| Crystal | Symmetry | Method | Result |
|---|---|---|---|
| VNi6Zn | P4/mmm | r²SCAN | atomic volume 10.9 Å3/atom |
| In$_{2}$GeS$_{4}$ | C2/m, #12 | r²SCAN | K$_{0}$ 58 GPa |
| Sc2FeGa3 | P63/mmc | r²SCAN | magnetic moment 0.00 μB/atom |
| manganese(II) metaphosphate | C2/c, #15 | HSE06 | calculated E$_{g}$ 5.55 eV |